Calculations on the dissociation of adsorbed CpH into adsorbed Cp and H on the Al-terminated Al₃Ti(110) surface with RPBE//rev-vdW-DF2 yield an activation barrier from the adsorbed reactant of 0.77 eV and an energy of the transition state relative to the gas-phase reactant of 0.77 eV.
With r2SCAN-D4/SMD//B3LYP-D4 with no outer waters, we obtain for the aqueous conversion of [TaO(C2H4NO2)(OH)2(H2O)] (distorted octahedral, singlet, ligand bound by 1 amine N and 1 carboxyl O) to [Ta(C2H5NO2)(OH)5] (octahedral, singlet, ligand bound by 1 carboxyl O, protonated at amine N) (balanced by liquid water; ligand, in any protonation state: glycinate) (remark: not checked against measurements) a standard Gibbs energy change at 25 °C of 2.1 kJ/mol.
With optB88-vdW//r2SCAN+rVV10, we obtain for the reaction [C4H9S]* + WCl5 → Cl* + [C4H9S]WCl4 at a full inhibitor layer of butanethiol (bound by BuSH → C4H9S* + ½ H2; 5.6 per nm²) on bare TiN(100) (1.78 nm² cell) (remark: not checked against measurements; other bonds change too; the reference layer relaxed to a lower form) a reaction energy (from the separated reactants to the separated products) of 0.78 eV.
With rev-vdW-DF2, we obtain for the bond scission of adsorbed CHCHCO that gives CCHCO* and H* on rhodium (111) (remark: this method missed its lab check) an activation barrier from the adsorbed reactant of 0.50 eV.
Calculations on the (40-45)[1-210] symmetric tilt grain boundary in hcp Ru with r²SCAN (remark: this method missed its lab check) yield a grain boundary energy of 1.773 J/m² and an excess volume per area of 0.24 Å.
Calculations on interstitial O in amorphous In-Zn oxide (In:Zn = 1:5) (at a site where it rests at charge 0 as a peroxide ion, with O bonded to Zn at 1.99 Å, Zn at 2.01 Å, Zn at 2.30 Å, and O bonded to Zn at 1.96 Å, Zn at 2.05 Å) with HSE06 (remark: a learned potential made the glass; not checked against measurements, and a related check on crystals missed; one site in one model) yield a transition level above valence band (0/-2) of 1.59 eV.
Calculations on the initial uptake of Mo(C6H6)2 after the inhibitor acetylacetone (enol) (100 Pa; a layer with a one-molecule gap in each cell wherever it stays) on bare W(110) surface versus an amorphous Si₃N₄ surface with 4.3 NH₂ per nm² and 4.3 NH per nm² (10 Pa precursor partial pressure) with transition-state theory on rev-vdW-DF2//r2SCAN+rVV10 (no better than guessing on published processes) (remark: this method missed its lab check on sticking probabilities; first steps on ideal surfaces, not a film's selectivity; one patch of a glass that a learned potential made; the limits are for a further step that takes 1 s or no time; the slab has a lower form; this approach missed its lab check on selectivity; uptake on Si3N4 may be too low; uptake on W(110) may be too high) yield a lower limit of log10 of the uptake rate on W(110) over that on Si3N4 (150 °C) of 18.0, a lower limit of log10 of the uptake rate on W(110) over that on Si3N4 (250 °C) of 15.6, a lower limit of log10 of the uptake rate on W(110) over that on Si3N4 (350 °C) of 13.9, a upper limit of log10 of the uptake rate on W(110) over that on Si3N4 (150 °C) of 21.6, a upper limit of log10 of the uptake rate on W(110) over that on Si3N4 (250 °C) of 18.3 and a upper limit of log10 of the uptake rate on W(110) over that on Si3N4 (350 °C) of 16.0.
With PBEsol, we obtain for Ti₃₆W₅₄N₁₀ (amorphous) (formed by rapid cooling of the melt) (remark: its elements have begun to separate, so it may depend on the cell's size; a learned potential made the glass) a density of 13.0 g/cm³.
With HSE06-D3//r2SCAN+rVV10, we obtain for AlMe3 adsorbed on a free monolayer of MoS2, with one top S in 16 missing (coverage 0.72 per nm², intact) (remark: not checked against measurements) an adsorption energy (against half a free Al2Me6 molecule) of -0.37 eV.
With optB88-vdW//r2SCAN+rVV10, we obtain for the reaction Ru(dmpd)2 → C14H21Ru* + H* (by C-H scission; Ru(dmpd)2 = bis(2,4-dimethylpentadienyl)ruthenium) on bare Mo(110) (1.12 nm² cell) (remark: r2SCAN+rVV10 missed its lab check on barriers) a transition-state energy (relative to the separated reactants) of -3.55 eV.
With r2SCAN ΔSCF on r2SCAN+rVV10 geometries, we obtain for a C atom (bonded to H, 2 C and Mg; C-C 1.42 Å, C-Mg 2.32 Å; one of 4 alike) of gaseous bis(ethylcyclopentadienyl)magnesium (Mg(EtCp)2) (molecule in vacuo) (remark: its lab check passed, but lacked some of these elements) a core-level C 1s binding energy (from the vacuum level, calibrated to one measured line) of 289.63 eV, a core-level C 1s binding-energy shift (relative to C bonded to 4 H in gaseous CH4) of -1.21 eV, an initial-state part of the C 1s shift (relative to C bonded to 4 H in gaseous CH4) of 0.36 eV and a final-state (screening) part of the C 1s shift (relative to C bonded to 4 H in gaseous CH4) of -1.57 eV.
With HSE06-D3(BJ)//r2SCAN+rVV10, we obtain for the etch step *Hf + *OH + HF(g) → *Hf-F + H2O(g) (HF turning OH into H2O; once the site has reacted with 1 HF) on clean m-HfO₂(001) (1.06 nm² supercell) (remark: not checked against measurements; the surface is metastable, as it has a lower form) an adsorption energy before reaction (negative if bound) of -0.70 eV, a reaction energy (from the separated reactants to the separated products) of 1.17 eV, a reaction energy (from the separated reactants to the separated products, at the best site found) of -0.03 eV and a reaction energy (from the separated reactants to the adsorbed products, before desorption) of -0.64 eV.
With r2SCAN+rVV10, we obtain for a surface O atom (bonded to Si, and to Zr of the adsorbate; 0.1 Å above the adsorbate-free surface's top heavy atom) beside reacted ZrCp(NMe2)3 (turned into C11H24N3Zr (with H from the slab, on O)) on Si(100)-(2×1), with one OH and one H on each dimer, and every OH on the same side of the row (coverage 0.85 per nm²) (remark: other products may be lower) a bond length O-Si of 1.63 Å and a bond length O-Zr (to the adsorbate) of 2.03 Å.
Calculations on the band of the wag of CH2 bonded to two C (one mode per cell) at the reacting site after the step O-H* + Si(nPr)Cl3 → O-Si(nPr)Cl2* + HCl on SiO₂ (amorphous, surface OH: 4.1 nm⁻²) (1.5 nm² surface cell) with PBEsol (remark: not checked against measurements; one small patch, and a learned potential made the glass; the product may have lower forms; rough, from few k-points) yield an infrared intensity (per cell, summed over both in-plane directions) of 4.1 km/mol.
With PBE0-D3(BJ)//ωB97X-D3(BJ), we obtain for the gas-phase dissociative ionization e⁻ + Ru(dmae) → Ru⁺ + dmae + 2 e⁻ (dmae: 2-dimethylaminoethoxo) (remark: not checked against measurements; a ground state's spin is unsure; an atom's spin-orbit lowering may be too small) a thermochemical threshold energy at 0 K of 10.24 eV.
With LDA, we obtain for indium-doped HfO₂, monoclinic P21/c polymorph, 6.25% cation-site substitution, 1.56% of O sites vacant as compensation (zero stress, one Hf₃₀In₂O₆₃ special quasirandom structure (SQS)) (remark: not checked against measurements) an energy relative to the polar Pca21 phase of -46.2 meV per formula unit.
Calculations on a Cl atom (bonded to Ni and 2 Al of the surface) of reacted PCl3 (split into P (on Al and Ni) and 3 × Cl (on Al and Ni)) on bare, unpassivated (110) NiAl (1.08 nm⁻² coverage) with r2SCAN ΔSCF on r2SCAN+rVV10 geometries (remark: not checked against measurements; other products may be lower) yield a core-level Cl 2p3/2 binding-energy shift (relative to Cl bonded to P in gaseous PCl3, after adding the adsorbate-free surface's work function) of -2.72 eV, an initial-state part of the Cl 2p3/2 shift (relative to Cl bonded to P in gaseous PCl3, after adding the adsorbate-free surface's work function) of 0.14 eV and a final-state (screening) part of the Cl 2p3/2 shift (relative to Cl bonded to P in gaseous PCl3, after adding the adsorbate-free surface's work function) of -2.86 eV.
Calculations on a polar Pca2_1 Hf₀.₅Zr₀.₅O₂(111) slab between the (0001) faces of two ruthenium electrodes shorted together (6 cation planes thick, ordered alloy, hcp Ru strained to fit the film, abrupt single-domain model, polarization counted from cubic fluorite, with Al in place of all the outermost cations and 1/2 O removed for each outermost cation at its top interface, polarized away from the top interface, at the interface that the polarization points toward) with r2SCAN+rVV10 (remark: not checked against measurements) yield an areal density of contacts from the film's Hf to the electrode's Ru of 13.3 per nm², a shortest length of contacts from the film's Hf to the electrode's Ru of 2.99 Å and a mean length of contacts from the film's Hf to the electrode's Ru of 3.30 Å.
With PBEsol ΔSCF on HSE06 geometries, we obtain for an O atom (bonded to 2 Si at 1.62 Å with an angle of 124°; 3.3 Å from the defect's centre; 5.0 Å into the amorphous SiO2 from the interface) at an O vacancy (charge 0; 5.2 Å into the amorphous SiO2 from the interface) in a stack of SiO₂ on (001) silicon (model 2) (remark: atoms' shifts narrowly missed their lab check; one small model of the interface) a core-level O 1s binding-energy shift (relative to the same atom without the defect) of 0.05 eV, an initial-state part of the O 1s shift (relative to the same atom without the defect) of 0.10 eV and a final-state (screening) part of the O 1s shift (relative to the same atom without the defect) of -0.05 eV.
With RPBE ΔSCF on r2SCAN+rVV10 geometries, we obtain for a Cl atom (bonded to B, and to Cu of the surface) of intact adsorbed BCl2 on bare Cu(111) (coverage 1.14 per nm²) (remark: its lab check passed, but had no case like this) a core-level Cl 2p3/2 binding energy (from the Fermi level, calibrated to one measured line) of 199.10 eV.
Calculations on a Hf_{Ru} center in RuAl (Pm3̄m) with r²SCAN yield a relaxation volume (216-site supercell) of 10.2 Å³, a distance from the defect atom to the nearest Al atom of 2.79 Å and a Bader charge of the Hf defect atom of 1.31 e.
With r²SCAN, we obtain for V_O plus 2 N replacing 2 neighboring O, near the a-HfO₂/a-InGa₃Zn₂O₈ heterointerface (0.2 Å from interface 1 on the amorphous HfO₂ side) (remark: one site in one model; one charge is only metastable; the glass itself may hold the carrier; includes a wider rearrangement of the stack; the defect moves or rebonds away from this site; the same calculation in HSE06 missed its lab check) a transition level above valence band of amorphous InGa3Zn2O8 (+3/+2) of 1.78 eV.
With HSE06 on r2SCAN geometries, we obtain for a Ga atom (bonded to 4 O; to 5 O without the defect; 1.97 Å from the defect) at an O vacancy (charge +2; the missing O was bonded to 1 In and 2 Ga; nearest metals Ga at 2.0 Å, In at 2.4 Å, Ga at 2.5 Å, Ga at 3.4 Å and Ga at 3.7 Å) in amorphous In-Ga oxide (In:Ga = 1:5) (remark: such values missed their lab check; a learned potential made the glass; the structure isn't a minimum in HSE06; includes a lasting rearrangement of the glass) a quadrupole coupling C_Q of ⁷¹Ga of 40.6 MHz.
With RPBE//rev-vdW-DF2, we obtain for SiHI* on Co/Si-terminated CoSi(100) (remark: the same calculation in rev-vdW-DF2 missed its lab check; a bond is so stretched that an adsorbate may be little more than its pieces) a formation energy (against SiH4(g), HI(g) and H2(g)) of -1.41 eV.